- strontium cobalt platinum nitride (Sr<sub>2</sub>CoPtN) (P4/mmm, #123), neutral Sr on the Pt site, 30-site supercell, all Δμ = 0 relative to the elemental phases: AM05 (remark: doubtful: it includes the strain energy of another functional's geometry) formation energy 1.17 eV
- Fe-Al compound Fe<sub>5</sub>Al<sub>3</sub> (Im-3m, #229): AM05 density of states within about 0.4 eV of the Fermi level 1.062 states/eV per atom, spin polarisation near the Fermi level -28.03 %, largest spin moment on one atom 2.147 μB
- Na<sub>3</sub>MoO<sub>3</sub>F<sub>3</sub> (R3, #146): GGA-PBEsol formation energy -2.45 eV/atom
- Ag3AsSe4 (Pmn21), (100) surface, 15.9 Å film: HSE surface energy 0.19 J/m2
- scandium aluminum tungsten oxide (Sc<sub>3</sub>Al<sub>3</sub>WO<sub>12</sub>) (R3, #146), neutral Al monovacancy, 38-atom host supercell: GW (G0W0 from r2SCAN) computed widest gap near the Fermi level 3.138 eV, computed gap between filled and empty levels 3.138 eV
- (110)-oriented C49-TiSi<sub>2</sub> surface, 13.6 Å thick film: r²SCAN computed band gap 0.00 eV [experiment: bulk TiSi2 (C49, Cmcm): band gap 0 eV (metallic, no gap)]
- rubidium tin chloride (RbSn<sub>2</sub>Cl<sub>5</sub>) (Fmmm, #69), Au substituting for Sn, 1/8 substitution: LDA (remark: doubtful) net spin moment of the cell 0.117 μB, largest spin moment on one atom 0.021 μB
- magnesium molybdenum nitride (MgMoN<sub>2</sub>) (P6<sub>3</sub>/mmc, #194), Mn substituting for Mg, 5.56% Mn doping: PBEsol+DMFT largest lasting moment of a d shell in the paramagnet 4.589 μB, largest instantaneous moment of a d shell 4.636 μB
- Al<sub>4</sub>PAsSb<sub>2</sub> (P3m1, #156): r²SCAN formation energy -0.40 eV/atom
- zirconium aluminum nitride (Zr<sub>2</sub>AlN) (R-3m, #166), (11-20)-oriented surface, 4.8 Å thick film: optB88-vdW work function 3.13 eV
- La<sub>2</sub>CdZnAs<sub>2</sub>O<sub>2</sub> (P-4m2, #115), neutral F interstitial, 32-site supercell, all Δμ = 0 relative to the elemental phases: SevenNet-l3i5+D3(BJ) (machine-learned potential) (remark: doubtful: the cell, or its vacuum, may be too small for this result) formation energy -3.01 eV
- barium gold oxide (BaAu<sub>2</sub>O<sub>2</sub>) (I4<sub>1</sub>/amd, #141), neutral interstitial O, 30-site supercell, all Δμ = 0 relative to the elemental phases: r2SCAN+D3(BJ) formation energy 0.31 eV
- SnSb<sub>2</sub>Te<sub>4</sub> (R-3m, #166), Hf substituting for Sb, 1/8 substitution: rVV10 substitution energy -1.04 eV
- α-Sr<sub>2</sub>CrO<sub>4</sub>: PBEsol+DMFT largest lasting moment of a d shell in the paramagnet 1.805 μB, largest instantaneous moment of a d shell 2.303 μB, mass enhancement of the quasiparticles 3.498
- Ni-Au compound Ni<sub>8</sub>Au (I4/mmm, #139), Pd substituting for Ni (next to 2 Au and 10 Ni), 6.25% Pd doping: GGA-PBEsol density of states within about 0.4 eV of the Fermi level 1.493 states/eV per atom, spin polarisation near the Fermi level -64.76 %, net spin moment of the cell 9.414 μB, largest spin moment on one atom 0.651 μB
- scandium ruthenium telluride (Sc<sub>6</sub>RuTe<sub>2</sub>) (P31m, #157): HSE density of states within about 0.4 eV of the Fermi level 0.683 states/eV per atom